First-principles data

GaN, Mg-Ca pair (Mg(Ga)–Ca(Ga)), charge 0, spin 1, about C1 symmetry, nucleus: Ca with 4 N at 2.19 to 2.27 Å, part of the defect, 2.23 Å from the atom with the most spin by DD-PBE0 on HSE06 geometries (remark: the isotropic part lacks core polarization) → isotropic ⁴³Ca hyperfine coupling a -15.3 MHz, axial ⁴³Ca hyperfine coupling b (A∥ = a + 2b) -3.00 MHz
AlN, Hf-Ca pair (Hf(Al)–Ca(Al)), charge +1, spin 1/2, about C1 symmetry, nucleus: Ca with 5 N at 2.16 to 2.76 Å, part of the defect, 2.19 Å from the atom with the most spin by PBEsol on HSE06 geometries (remark: the isotropic part lacks core polarization) → isotropic ⁴³Ca hyperfine coupling a 3.05 MHz, axial ⁴³Ca hyperfine coupling b (A∥ = a + 2b) -9.34 MHz
alpha-Al2O3, Ca-C pair (Ca(Al)–C(Al)), charge +1, spin 1/2, about C1 symmetry, nucleus: Ca with 6 O at 2.08 to 2.34 Å, part of the defect, 2.08 Å from the atom with the most spin by PBEsol on HSE06 geometries (remark: a lower, rearranged state exists; the isotropic part lacks core polarization) → isotropic ⁴³Ca hyperfine coupling a -13.6 MHz, axial ⁴³Ca hyperfine coupling b (A∥ = a + 2b) -4.37 MHz